Formula; Symmetry; Theory; Electron band mass [mₑ]
C4H8Br4O2Sn; Pbcn, #60; r2SCAN+rVV10; 0.82